With DFT (PBE), we obtain for CaMnO₂(OH)₂ (C2/c) a calculated bandgap energy of 1.99 eV.
With r²SCAN+rVV10, we obtain for FeWCl₇ (Ama2) a volumetric mass density of 3.45 g/cm³, a signed distance to the hull of all other phases (positive above) of 41 meV/atom and a cohesive energy (E_coh) of 3.59 eV/atom.
With r²SCANh, we obtain for monoclinic copper germanium sulphide (Cc) an average volume per atom of 18.3 Å³ per atom.
Calculations on CuSe2Br (P21/c) with r²SCAN+D4 yield an average volume per atom of 25.4 Å³ per atom.
Calculations on InF₃ (indium(III) fluoride) (R3̄c) with HSE06 hybrid DFT yield a calculated bandgap energy of 6.46 eV. As measured, it has a band gap of 8.2 eV.
Calculations on RbIO3 (R3m) with diffusion Monte Carlo on cohesion (with LDA's fixed nodes) yield an E_coh (DMC) of 3.03 eV/atom.
Calculations on Pb3WO6 (R-3) with r2SCAN meta-GGA yield a volumetric mass density of 9.01 g/cm³ and a cohesive energy (E_coh) of 5.03 eV/atom.
Calculations on CeFeSnH2 (Cmcm) with r2SCAN meta-GGA yield an average volume per atom of 15.0 Å³ per atom.
With DFT (PBE), we obtain for K₃MnO₄ (potassium manganate(V)) (Pmn2₁) a magnetization M of 0.25 μB/atom.
With r2SCAN meta-GGA, we obtain for KPt₂Si₂ (I4/mmm) a volumetric mass density of 8.45 g/cm³, a signed distance to the hull of all other phases (positive above) of 153 meV/atom, a cohesive energy (E_coh) of 4.84 eV/atom and a density of states at the Fermi level of 0.41 per eV per atom.
Calculations on MnCrTi₂O₆ (P1) with r²SCAN+U yield an average volume per atom of 10.6 Å³ per atom.
With r²SCAN+rVV10, we obtain for monoclinic lithium metavanadate a volumetric mass density of 3.10 g/cm³, a signed distance to the hull of all other phases (positive above) of 3 meV/atom and a cohesive energy (E_coh) of 5.57 eV/atom. As measured, LiVO3 (C2/c) has a density of 3.005 g/cm³ (single crystal, Archimedes).
With r2SCAN meta-GGA, we obtain for CuFe₃S₅ (P1) a magnetization M of 0.00 μB/atom.
With r²SCAN+U, we obtain for BeV2O6 (I4122) (no spin) an average volume per atom of 30.1 Å³ per atom.
With r2SCAN meta-GGA, we obtain for Li3AlS3 (C2) a volumetric mass density of 1.89 g/cm³, a signed distance to the hull of all other phases (positive above) of 38 meV/atom and a cohesive energy (E_coh) of 3.91 eV/atom.
Calculations on Y₅RhSi₄ (P2₁/m) with r2SCAN meta-GGA yield a calculated bandgap energy of 0.00 eV.